HfW4Te8 (space group F-43m, cubic)
functional: r2SCAN+rVV10
formation energy per atom: 0.0 eV atom⁻¹

WMoO6 (space group Pnma, orthorhombic)
functional: HSE06
formation energy per atom: -2.0 eV atom⁻¹

AcOCl (actinium oxychloride) (space group P4/nmm, tetragonal)
functional: r2SCAN
formation energy per atom: -3.5 eV atom⁻¹

YAuO3 (space group Pbcm, orthorhombic)
functional: r2SCAN
formation energy per atom: -2.1 eV atom⁻¹

Zn2Al2Te5 (space group P21)
functional: HSEsol
formation energy per atom: -0.6 eV atom⁻¹

ScSnSbO6 (space group P42nm)
functional: r2SCAN
formation energy per atom: -2.3 eV atom⁻¹

Sr3Ca2Pb3 (space group P63/mcm, hexagonal)
functional: r2SCAN
formation energy per atom: -0.7 eV atom⁻¹

LBO (lithium triborate)
functional: r2SCAN
formation energy per atom: -2.6 eV atom⁻¹
experiment: formation enthalpy -1113.7 kcal/mol for Li2B6O10, or -2.683 eV/atom (polycrystal, 298 K, solution calorimetry)

CaWB4 (space group Cmmm, orthorhombic)
functional: r2SCAN
formation energy per atom: -0.4 eV atom⁻¹

KBa5Sc4Sn4 (space group P4/mmm)
functional: r2SCAN+rVV10
formation energy per atom: -0.6 eV atom⁻¹

Sr3GeSe3S (space group R3m, rhombohedral)
functional: r2SCAN+rVV10
formation energy per atom: -1.9 eV atom⁻¹

VB2O4 (space group C2/c)
functional: HSE06
formation energy per atom: -2.5 eV atom⁻¹

LiYGaPN4 (space group I-4, tetragonal)
functional: r2SCAN
formation energy per atom: -1.1 eV atom⁻¹

Ta3MoNi2N (space group Fd-3m, cubic)
functional: r2SCAN
formation energy per atom: -0.6 eV atom⁻¹

As2O3 (diarsenic trioxide) (space group R-3c, rhombohedral)
functional: r2SCAN
formation energy per atom: -1.2 eV atom⁻¹
experiment: As2O3 (phase not stated): formation enthalpy -657 kJ/mol (298 K)

CrMo7S14 (space group R3, rhombohedral)
functional: r2SCAN+rVV10
formation energy per atom: -0.9 eV atom⁻¹

CsHf2Zr2N5 (space group P63/mmc, hexagonal)
functional: r2SCAN+rVV10
formation energy per atom: -1.7 eV atom⁻¹

Cs2I (space group P42/mnm)
functional: r2SCAN
formation energy per atom: -1.1 eV atom⁻¹

CoSiN2 (space group I-42d)
functional: r2SCAN+rVV10
formation energy per atom: -0.8 eV atom⁻¹

Y2O2Te (yttrium oxytelluride) (space group I4/mmm, tetragonal)
functional: r2SCAN+rVV10
formation energy per atom: -3.3 eV atom⁻¹

Hf2Se3 (space group Fddd, orthorhombic)
functional: r2SCAN
formation energy per atom: -1.4 eV atom⁻¹

K2PtAs2 (space group Cmcm, orthorhombic)
functional: r2SCAN+rVV10
formation energy per atom: -0.6 eV atom⁻¹

NaBiSe2 (space group I41/amd, tetragonal)
functional: r2SCAN+rVV10
formation energy per atom: -0.8 eV atom⁻¹

KTi3N4 (space group P63/mmc, hexagonal)
functional: r2SCAN
formation energy per atom: -1.5 eV atom⁻¹

CdAs2O6 (cadmium metaarsenate) (space group P-31m, trigonal)
functional: r2SCAN
formation energy per atom: -1.4 eV atom⁻¹

NaBiTeS (space group R3m)
functional: r2SCAN+rVV10
formation energy per atom: -0.7 eV atom⁻¹

Ga6Sb5Se6 (space group P2, monoclinic)
functional: r2SCAN+D4
formation energy per atom: -0.4 eV atom⁻¹

MgCdZn2Se4 (space group R3m, rhombohedral)
functional: r2SCAN+rVV10
formation energy per atom: -0.9 eV atom⁻¹

Fr2Li11Bi3Te2 (space group R3m)
functional: r2SCAN+D4
formation energy per atom: -0.8 eV atom⁻¹

AgCdAsS3 (space group P4322, tetragonal)
functional: r2SCAN
formation energy per atom: -0.4 eV atom⁻¹

Al4Sb2Te2Se (space group Cc, monoclinic)
functional: r2SCAN+rVV10
formation energy per atom: -0.5 eV atom⁻¹

Cu8SnS6 (space group Pmn21, orthorhombic), without spin polarization
functional: r2SCAN
formation energy per atom: -0.2 eV atom⁻¹